Computed values

| compound | case | functional | remark | result |
|---|---|---|---|---|
| SiOCH model surface of methylated a-SiO<sub>2</sub> (2.8 Si-CH<sub>3</sub>/nm², 1.4 OH/nm²) | reaction O-H* + SiH2(NEt2)2 → O-SiH2(NEt2)* + HNEt2 (SiH2(NEt2)2 = bis(diethylamino)silane), 1.45 nm² surface unit cell | r2SCAN+rVV10 | one patch of a glass that a learned potential made; the slab may have a lower form | length of the new Si-O bond in the product 1.65 Å |
| unpassivated a-HfO<sub>2</sub> surface | reaction SiMe3(NMe2) → SiMe3* + NMe2* (dissociative adsorption), 1.19 nm² surface cell | r2SCAN+rVV10 | one patch of a glass that a learned potential made | length of the newly formed Si–O bond in the product 1.69 Å; length of the newly formed N–Hf bond in the product 2.05 Å |
| (NH<sub>2</sub> + H)/Si(100)-(2×1) (one pair on each dimer, every NH<sub>2</sub> on the same side of the row) | etch step (*Si)2(*SiH)Si(NH2) + H2O(g) → (*Si)2(*SiH)Si(OH) + NH3(g) (H2O replacing NH2), 1.18 nm² supercell | r2SCAN+rVV10 | - | length of the newly formed Si–O bond in the product 1.66 Å |
| GaAs(110) with OH on every surface Ga and H on every surface As, one per atom | reaction O-H* + SiMe3(NMe2) → O-SiMe3* + HNMe2 (first ligand exchange), surface cell area 1.35 nm² | r2SCAN+rVV10 | - | Si-O bond length of the newly formed bond in the product 1.64 Å |
| amorphous InGaZnO<sub>4</sub> with 6.9×10¹⁴ OH/cm² | reaction O-H* + O-SiHCl2* → (O)2SiHCl* + HCl (later ligand exchange; following O-H* + SiHCl3 → O-SiHCl2* + HCl; the grafted Si is bonded to one O of the surface), surface cell area 1.16 nm² | r2SCAN+rVV10 | may be largely strain; one patch of a glass that a learned potential made | Si-O bond length of the newly formed bond in the product 1.61 Å |
| hydroxylated α-Al<sub>2</sub>O<sub>3</sub>(0001) with 15.3 bridging OH/nm² | reaction O-H* + O-SiCl3* → (O)2SiCl2* + HCl (later ligand exchange; following O-H* + SiCl4 → O-SiCl3* + HCl; the grafted Si is bonded to one O of the surface), surface cell area 1.37 nm² | r2SCAN+rVV10 | - | Si-O bond length of the newly formed bond in the product 1.65 Å |
| β-Si<sub>3</sub>N<sub>4</sub>(0001) with surface densities of 6.0 NH<sub>2</sub>/nm² and 6.0 NH/nm² | etch step (*N)2(*NH)SiF + HCOOH(g) → (*N)2SiF(OCHO)···*NH2 (HCOOH adding across the Si-N back bond (to *NH)), surface unit cell of 1.50 nm² | r2SCAN+rVV10 | - | length of the newly formed Si-O bond in the product 2.05 Å; length of the newly formed N-H bond in the product 1.05 Å |